Computed values

LAK on r²SCAN geometries predicts that a Ga atom (bonded to 6 O; 3.61 Å from the defect) at an O vacancy (charge +2; the missing O was bonded to 1 In and 3 Ga; nearest metals In at 2.0 Å, Ga at 2.2 Å, Ga at 2.4 Å, Ga at 2.8 Å and Ga at 3.3 Å) in amorphous InGaO_x (In/Ga = 1/5) (remark: such values missed their lab check; a learned potential made the glass; includes a lasting rearrangement of the glass) has a C_Q(⁷¹Ga) of 15.1 MHz. HSE06 on r²SCAN geometries gives a Ga atom (bonded to 4 O; to 5 O without the defect; 2.55 Å from the defect) at an O vacancy holding one H (charge +1; as H on metal; the missing O was bonded to 1 In, 2 Ga and 1 Zn; nearest metals Ga at 1.7 Å, In at 2.5 Å, Ga at 2.6 Å, Zn at 2.7 Å and Ga at 3.4 Å) in low-density a-InGaZnO4 (ρ = 5.53 g/cm³) (remark: such values missed their lab check; a learned potential made the glass) a C_Q(⁷¹Ga) of -9.8 MHz. LAK on r²SCAN geometries predicts that a Ga atom (bonded to 4 O; 3.18 Å from the defect) at an O vacancy holding two H (charge 0; as two H on metals; the missing O was bonded to 3 In and 1 Zn; nearest metals Zn at 2.1 Å, In at 2.2 Å, In at 2.3 Å, In at 2.5 Å and Zn at 3.1 Å) in amorphous multicomponent oxide with In, Ga and Zn cations in a mole ratio of 4:2:3 (remark: such values missed their lab check; a learned potential made the glass; the sign means little, as η is near 1) has a C_Q(⁷¹Ga) of -15.4 MHz. LAK on r²SCAN geometries predicts that a Ga atom (bonded to 4 O; 2.57 Å from the defect) at an O vacancy holding two H (charge +2; as one H on metal and a hydroxyl; the missing O was bonded to 3 In; nearest metals In at 2.0 Å, In at 2.3 Å, In at 2.6 Å, In at 2.9 Å and In at 3.3 Å) in amorphous multicomponent oxide with In, Ga and Zn cations in a mole ratio of 5:1:6 (remark: such values missed their lab check; a learned potential made the glass) has a C_Q(⁷¹Ga) of 21.4 MHz.